Simulation summary

r2SCAN+U predicts that Mg2MnAl2V3O2(PO4)4(OH)F (space group P1) has a formation energy of -2.56 eV per atom. r2SCAN+rVV10 predicts that Ca2SnI3 (space group R-3m) has a formation energy of -1.52 eV per atom. r²SCAN predicts that AgNbO3 (space group C2/m) has a formation energy of -2.08 eV per atom. r²SCAN gives tetragonal ThAgSbO (space group P4/nmm) a formation energy of -1.90 eV per atom. r2SCAN+U predicts that orthorhombic NiInO3 (space group Ibca) has a formation energy of -1.36 eV per atom. r2SCAN+U+rVV10 gives rhombohedral CrSbO3 (space group R-3) a formation energy of -1.92 eV per atom. r²SCAN predicts that La5PbGe2O (space group I4/mcm) has a formation energy of -1.44 eV per atom. r2SCAN+U gives Cu2NiWO5 (space group P-1) a formation energy of -1.31 eV per atom. r²SCAN gives rhombohedral Zn3In2N4 (space group R-3m) a formation energy of -0.02 eV per atom. r2SCAN+rVV10 gives LiCuZnIn2Te5 (space group P1) a formation energy of -0.52 eV per atom. r2SCAN+rVV10 predicts that triclinic MoPNSe3 (space group P-1) has a formation energy of -0.44 eV per atom. r²SCAN gives trigonal MgTiWO6 (space group P3) a formation energy of -2.76 eV per atom. r2SCAN+rVV10 gives rhombohedral RhSiSe3Cl (space group R-3) a formation energy of -0.66 eV per atom. r²SCAN gives triclinic W9C (space group P1) a formation energy of 0.03 eV per atom. r²SCAN gives cubic Ta7Ge (space group F4_132) (spin-restricted) a formation energy of -0.15 eV per atom. r²SCAN predicts that BaSc2Sn3 (space group P6/mmm) has a formation energy of -0.51 eV per atom.